Computed values

Ir2Nb3Zr3 (No. 25) by MS-PBEl => mean density of states in a window of roughly ±0.2 eV centred on E_F 0.833 states/eV per atom
AlB2-type chromium diboride (No. 191), +1.5% isotropic strain within the (0001) plane by PBEsol => magnetic moment 0.11 μB per atom
RuZr6Se (No. 2) by PBEsol => lowest optical phonon frequency at Γ (imaginary shown as negative) 38.16 cm⁻¹
Cd5FeY (No. 123), +1.6% isotropic strain within the (110) plane by HSE12 (remark: not the ground state) => theoretical band gap 0.00 eV
Be4CdS3Te2 (No. 44), [001], [100] shear strain component = +1.12% by HSE06 => theoretical E_g (direct) 2.102 eV, E_strained − E_unstrained 0.377 meV/atom, shearing stress 0.558 GPa
GaMn4C2As (No. 187) by r2SCAN => optical reflectivity at a wavelength of 589 nm 52.87 %, index of refraction at 589 nm 3.541, index of refraction at 193 nm 1.464, k (193 nm) 2.565
C5H3Cl2HgI2As (No. 15) by r²SCAN+D3(BJ) => direction-averaged hole mass m_h (harmonic mean) 0.877 m_0
Lu2InSi2 (Immm) by HSE06 => theoretical band gap 0.00 eV
SbSnPS6 (No. 146) by LAK => theoretical E_g (direct) 0.955 eV
silver tetracyanoborate (AgBC4N4) (No. 215), at 1.5 gigapascals by HSE06+BSE => ground-state direct-exciton binding energy 1.817 eV, optical gap (lowest bright exciton) 4.352 eV, index of refraction n at a wavelength of 589 nm accounting for electron-hole attraction 1.701
Zn2CdMgO4 (No. 6), -1% isotropic strain within the (010) plane by r2SCAN => theoretical band gap 1.32 eV
Al4AgIrSc2 (No. 38) by WC => mean density of states in a window of roughly ±0.2 eV centred on E_F 0.450 states/eV per atom
Na2CsSbSe4 (No. 121) by HSE06 => theoretical band gap 2.73 eV
Pd2Ta3 (No. 139), -3% isotropic strain within the (100) plane by LAK => theoretical band gap 0.00 eV
La4PdPt3Si4 (C2), +1% biaxial strain in the (001) plane by PBEsol => theoretical band gap 0.00 eV
GaAlCu4 (No. 47) by r2SCAN => mean density of states in a window of roughly ±0.4 eV centred on E_F 0.227 states/eV per atom
Sn2AgTe3 (No. 71) by LDA (remark: doubtful: it includes the strain energy of another functional's geometry) => enthalpy of formation -0.16 eV per atom
CaSrP4 (No. 5), at 2 gigapascals by r2SCAN => cell volume per atom 21.5 Å^3/atom
CrSb2 (Pnn2) by PBEsol => distance from Cr to its farthest first-shell neighbor 2.690 Å
SnHg2Cu4GeO8 (No. 38) by MACE-MPA-0 (machine-learned potential) => enthalpy of formation -0.84 eV per atom
NbHfPb2O6 (No. 225) by r2SCAN => cell volume per atom 13.7 Å^3/atom
CuCo2Hf4 (No. 166) by r2SCAN => mass density 12.32 g/cm3, unit-cell edge length a 4.431 Å, Hf-site bond distance averaged over the first neighbor shell 2.915 Å
fcc argon (No. 225) by HSE06+D3 => theoretical band gap 10.20 eV; vs experimental value: band gap = 14.19 eV (fcc)
HgHfS2 (No. 166) by r²SCAN+rVV10 => cell volume per atom 24.4 Å^3/atom
In3LuSr2O8 (No. 166) by HSE06 => theoretical E_g (direct) 3.490 eV
Ti7LaO12 (No. 204), keeping the LaMn7O12 lattice by PBEsol => mean NN distance 1.994 Å, Ti-site bond distance averaged over the first neighbor shell 1.967 Å
Na2CsP (No. 225) by PBEsol => lowest optical phonon frequency at Γ (imaginary shown as negative) 81.85 cm⁻¹
C4H4TlI3N2 (No. 2) by rVV10 => cell volume per atom 20.2 Å^3/atom
Pt6Sc2B (No. 225) by r²SCAN+SOC => mean density of states in a window of roughly ±0.2 eV centred on E_F 0.632 states/eV per atom
ZnCd3S4 (No. 215) by GW (G₀W₀@HSE06) => theoretical band gap 2.72 eV
niobium digermanide (NbGe2) (No. 62) by MACE-MPA-0 (machine-learned potential) => G_VRH 96.49 GPa, E_Hill 241.6 GPa, Poisson's ratio ν_H in the Hill approximation 0.252, polycrystalline longitudinal sound velocity 6.166 km s⁻¹, S-wave velocity of the polycrystalline material 3.550 km s⁻¹, θ_D^el 454.5 K
TiCo4Al3 (P4/mmm) by r2SCAN => enthalpy of formation -0.53 eV per atom